1. WPd2 (I4/mmm): optB88-vdW density of states N(E) averaged over approximately E_F ± 0.2 eV 0.713 states/eV per atom, mean carrier speed at the Fermi energy 1.909 10⁵ m/s
2. B2 PdIn, +2.25% [111] uniaxial strain: WC density of states N(E) averaged over approximately E_F ± 0.2 eV 0.370 states/eV per atom, mean carrier speed at the Fermi energy 9.568 10⁵ m/s
3. PtIrCu2 (Fm-3m): PBEsol+SOC density of states N(E) averaged over approximately E_F ± 0.2 eV 1.519 states/eV per atom
4. In3BP3As (R3m): HSEsol density of states N(E) averaged over approximately E_F ± 0.2 eV 0.026 states/eV per atom
5. InAl3N3As (P3m1): DFT-HSE06 density of states N(E) averaged over approximately E_F ± 0.2 eV 0.058 states/eV per atom
6. W2IrPt (Cmmm): BLYP density of states N(E) averaged over approximately E_F ± 0.2 eV 0.706 states/eV per atom, mean carrier speed at the Fermi energy 4.253 10⁵ m/s
7. TiHfSb (I4mm), using the TiNbSb cell parameters: DFT-PBEsol density of states N(E) averaged over approximately E_F ± 0.2 eV 0.923 states/eV per atom, mean carrier speed at the Fermi energy 2.652 10⁵ m/s, isotropically averaged Drude plasma energy 3.449 eV, Drude ħω_p (ab-plane component) 2.945 eV, ω_p ∥ c 4.282 eV, direction-averaged ρλ 12.75 10⁻¹⁶ Ω m²
8. Ir4NiSi2 (R-3m), (0001)-plane biaxial strain: +3%: rev-vdW-DF2 density of states N(E) averaged over approximately E_F ± 0.2 eV 0.638 states/eV per atom
9. CaAuNiGe2 (I-4m2): optB88-vdW density of states N(E) averaged over approximately E_F ± 0.2 eV 0.549 states/eV per atom
10. ZrPdIn (Cmcm): DFT-PBEsol density of states N(E) averaged over approximately E_F ± 0.2 eV 0.642 states/eV per atom, Voigt–Reuss–Hill shear modulus 43.17 GPa, E_VRH 116.3 GPa, isotropically averaged Drude plasma energy 3.602 eV, direction-averaged ρλ 15.68 10⁻¹⁶ Ω m², VRH Poisson's ratio 0.347
11. In5N2PSbAs (Cm): DFT-PBEsol density of states N(E) averaged over approximately E_F ± 0.2 eV 0.143 states/eV per atom
12. Nb2Pd2LiAg (Amm2), on the lattice of Zr2Pd2LiAg: BEEF-vdW density of states N(E) averaged over approximately E_F ± 0.2 eV 0.895 states/eV per atom
13. Mo2N (P-31m): DFT-r2SCAN density of states N(E) averaged over approximately E_F ± 0.2 eV 0.629 states/eV per atom
14. Pd3Hg (I4/mmm), using the Pd3In cell parameters: DFT (LDA) density of states N(E) averaged over approximately E_F ± 0.2 eV 1.016 states/eV per atom, mean carrier speed at the Fermi energy 2.412 10⁵ m/s
15. ZrWGeSi3 (P4mm), using the TaWGeSi3 cell parameters: BEEF-vdW density of states N(E) averaged over approximately E_F ± 0.2 eV 0.310 states/eV per atom
16. SrLa2InN (P4/mmm): DFT-HSE06 density of states N(E) averaged over approximately E_F ± 0.2 eV 0.331 states/eV per atom, Voigt–Reuss–Hill shear modulus 43.44 GPa, E_VRH 105.3 GPa, elastic modulus C11 118.2 GPa, elastic modulus C12 46.57 GPa, elastic modulus C13 29.74 GPa